Computed values

Formula, Space group, System, Method, Remark, Result
CuP2, "P21/c, no. 14", +1.5% shear strain between [010] and [001], PET-OMat-S (machine-learned potential), -, energy difference ΔE with respect to the unstrained lattice 0.730 meV/atom; tangential stress 0.941 GPa
SnSi4Ge5, "R3m, no. 160", +0.8% uniaxial strain along [0001], GFN1-xTB (tight binding), -, energy difference ΔE with respect to the unstrained lattice 0.545 meV/atom; stress along the uniaxial loading direction (positive for tension) 0.874 GPa
β-InSe, "P63/mmc, no. 194", +0.5% biaxial strain in the (0001) plane, MACE-MPA-0+D3(BJ) (machine-learned potential), -, energy difference ΔE with respect to the unstrained lattice 0.405 meV/atom; half-trace of the in-plane stress tensor (compression negative) 0.420 GPa
Cd3ZnS4, "Pm, no. 6", +1% biaxial strain in the (001) plane, Stillinger-Weber (force field), -, energy difference ΔE with respect to the unstrained lattice 2.034 meV/atom; half-trace of the in-plane stress tensor (compression negative) 1.366 GPa
SnGeTe2, "Cm, no. 8", +2.4% shear strain between [001] and [010], DFT (PBEsol), -, energy difference ΔE with respect to the unstrained lattice 1.920 meV/atom; tangential stress 0.893 GPa
BAs, "P63/mmc, no. 194", +1.5% uniaxial strain along [11-20], rev-vdW-DF2, -, energy difference ΔE with respect to the unstrained lattice 3.785 meV/atom; stress along the uniaxial loading direction (positive for tension) 4.421 GPa
2H-LiNbS2, P63/mmc, "-3.6% uniaxial strain along [11-20], other dimensions held", DFT (PBEsol), -, energy difference ΔE with respect to the unstrained lattice 14.47 meV/atom; stress along the uniaxial loading direction (positive for tension) -8.344 GPa
beta-WP2, -, "+2% uniaxial strain along [010], other dimensions held", PET-MAD-S 1.6 (machine-learned potential), -, energy difference ΔE with respect to the unstrained lattice 6.759 meV/atom; stress along the uniaxial loading direction (positive for tension) 7.295 GPa
SnS2, -, "sheet, +4% uniaxial strain along a shortest lattice vector, other dimensions held", DFT (PBEsol), -, energy difference ΔE with respect to the unstrained lattice 12.25 meV/atom; 2D uniaxial stress σ (positive in tension) 2.567 N/m
HfZrTi2O8, "C2/m, no. 12", -1% biaxial strain in the (100) plane, SevenNet-0+D3(BJ) (machine-learned potential), -, energy difference ΔE with respect to the unstrained lattice 1.837 meV/atom; half-trace of the in-plane stress tensor (compression negative) -2.506 GPa
HfN, P63/mmc, +2.4% uniaxial strain along [0001], MACE-MPA-0 (machine-learned potential), -, energy difference ΔE with respect to the unstrained lattice 9.114 meV/atom; stress along the uniaxial loading direction (positive for tension) 10.28 GPa
CsGaRe2O6, "P4/mmm, no. 123", "-3% biaxial strain in the (001) plane, other dimensions held", PET-OMat-S (machine-learned potential), -, energy difference ΔE with respect to the unstrained lattice 33.31 meV/atom; half-trace of the in-plane stress tensor (compression negative) -13.89 GPa
rutile HfO2, "P42/mnm, no. 136", +1.2% uniaxial strain along [100], PET-OMAD-S+D3(BJ) (machine-learned potential), -, energy difference ΔE with respect to the unstrained lattice 0.454 meV/atom; stress along the uniaxial loading direction (positive for tension) 1.326 GPa
PtNiSi2, Pmc21, +2% uniaxial strain along [010], r2SCAN+rVV10, doubtful: it includes the strain energy of another functional's geometry, energy difference ΔE with respect to the unstrained lattice 5.967 meV/atom
TaNb4N5, "Amm2, no. 38", +2.4% biaxial strain in the (010) plane, MACE-MPA-0 (machine-learned potential), -, energy difference ΔE with respect to the unstrained lattice 28.03 meV/atom; half-trace of the in-plane stress tensor (compression negative) 16.50 GPa
kesterite Cu2NiSnS4, -, "-2.25% biaxial strain in the (001) plane, other dimensions held", SevenNet-l3i5 (machine-learned potential), -, energy difference ΔE with respect to the unstrained lattice 9.637 meV/atom; half-trace of the in-plane stress tensor (compression negative) -3.719 GPa
Ti2IrNiSi2, "P21/m, no. 11", +1.5% uniaxial strain along [001], DFT (PBE), -, energy difference ΔE with respect to the unstrained lattice 2.043 meV/atom; stress along the uniaxial loading direction (positive for tension) 3.401 GPa
Na2SeO4, Fddd, +1.6% uniaxial strain along [001], DFT (PBE), -, energy difference ΔE with respect to the unstrained lattice 0.784 meV/atom; stress along the uniaxial loading direction (positive for tension) 1.174 GPa
MgCd, "P3m1, no. 156", +3% biaxial strain in the (0001) plane, DFT (PBE), doubtful, energy difference ΔE with respect to the unstrained lattice 7.127 meV/atom
IrCo2Al, Immm, -0.5% uniaxial strain along [100], MACE-MPA-0 (machine-learned potential), -, energy difference ΔE with respect to the unstrained lattice 0.140 meV/atom; stress along the uniaxial loading direction (positive for tension) -0.732 GPa
HfZrSe4, -, "nanosheet, +2% uniaxial strain along a shortest lattice vector", DFT-LDA, -, energy difference ΔE with respect to the unstrained lattice 3.198 meV/atom; 2D uniaxial stress σ (positive in tension) 1.361 N/m
tausonite (SrTiO3), -, +1.6% uniaxial strain along [111], rigid-ion Morse (force field), -, energy difference ΔE with respect to the unstrained lattice 2.860 meV/atom; stress along the uniaxial loading direction (positive for tension) 4.729 GPa
RhCo3Si4, "R3, no. 146", "+2.4% biaxial strain in the (0001) plane, other dimensions held", DFT (PBE), -, energy difference ΔE with respect to the unstrained lattice 18.20 meV/atom; half-trace of the in-plane stress tensor (compression negative) 10.13 GPa
ZrAu4, "Pnma, no. 62", +2.25% shear strain between [100] and [010], EAM (force field), -, energy difference ΔE with respect to the unstrained lattice 0.549 meV/atom; tangential stress 0.399 GPa